gaseous LiF⁺, doublet, cation of: lithium fluoride
functional: ωB97X-D3(BJ)
Li-F distance: 2.072 Å